{"compound": "LiNbO3-type manganese metastannate", "system": "-1% biaxial strain in the (0001) plane", "method": "SevenNet-l3i5 (machine-learned potential)", "strain-induced change in total energy [meV atom⁻¹]": 2.086, "mean in-plane stress (negative in compression) [GPa]": -2.721}
{"compound": "AuGaO₂", "space_group": "P6₃/mmc", "system": "on the lattice of AgGaO2", "method": "PET-OMAD-S (machine-learned potential)", "compression modulus [GPa]": 167}
{"compound": "HfZrN₂", "space_group": "Cm", "method": "PBE", "atomic volume [Å³ per atom]": 12}
{"compound": "hexagonal diamond Si", "space_group": "P63/mmc", "measured": "Si (diamond, Fd-3m): bulk modulus = 98 GPa", "method": "WC", "compression modulus [GPa]": 94}
{"compound": "Al₃Sn", "space_group": "Pm3̄n", "method": "PBEsol", "formation energy per atom [eV/atom]": 0.2}
{"compound": "Sn2SiGe3", "space_group": "P3m1", "system": "+1.5% biaxial strain in the (0001) plane", "method": "GFN1-xTB (tight binding)", "atomic volume [Å³ per atom]": 27}
{"compound": "ScAlO3", "space_group": "R32", "system": "-0.75% biaxial strain in the (10-10) plane", "method": "PET-OMAD-S (machine-learned potential)", "strain-induced change in total energy [meV atom⁻¹]": 1.221, "mean in-plane stress (negative in compression) [GPa]": -2.634}
{"compound": "TaNbO₅", "space_group": "Pm", "method": "PBEsol", "remark": "doubtful: it includes the strain energy of another functional's geometry", "formation energy per atom [eV/atom]": -2.8}
{"compound": "Ga₂AlAs₃", "space_group": "Imm2", "system": "+1.6% biaxial strain in the (001) plane, other dimensions held", "method": "PBEsol", "mean nearest-neighbour distance [Å]": 2.487, "minimum first-shell distance around Al [Å]": 2.484, "distance from aluminum to the furthest atom in its first coordination sphere [Å]": 2.487}
{"compound": "TaNb3C2N2", "space_group": "Cm", "system": "-2% uniaxial strain along [010]", "method": "LDA", "lattice constant a [Å]": 10.80, "lattice parameter b [Å]": 3.535, "lattice parameter c [Å]": 6.398, "crystal density [g/cm3]": 8.623, "mean nearest-neighbour distance [Å]": 2.074, "minimum first-shell distance around C [Å]": 2.098}
{"compound": "CsCl-type AlIr", "method": "LDA", "remark": "doubtful", "N(E) within ~0.2 eV of E_F [states/eV per atom]": 0.252}
{"compound": "Zn3SeTe2", "space_group": "Imm2", "method": "SevenNet-0 (machine-learned potential)", "atomic volume [Å³ per atom]": 28}
{"compound": "Hg₂TeS", "space_group": "P4̄m2", "method": "PBE", "lowest zone-center optical phonon frequency (negative if imaginary) [1/cm]": 19.64}
{"compound": "GaAl₃B₂N₆", "space_group": "P3m1", "method": "GW (G0W0 from PBE)", "theoretical band gap [eV]": 5.0}
{"compound": "monoclinic sodium hydroxide", "method": "SevenNet-0 (machine-learned potential)", "VRH shear modulus G [GPa]": 12.01, "polycrystalline Young's modulus (Hill) [GPa]": 30.30, "polycrystalline Poisson's ratio ν (Hill average)": 0.261, "polycrystalline longitudinal elastic wave velocity v_l [km s⁻¹]": 4.349, "shear sound speed (polycrystalline) [km s⁻¹]": 2.473, "Debye temperature from elastic constants [K]": 365.1}
{"compound": "YLaCo₂Si₂", "space_group": "P4mm", "system": "at 2 GPa", "method": "PBE", "N(E) within ~0.2 eV of E_F [states/eV per atom]": 0.761}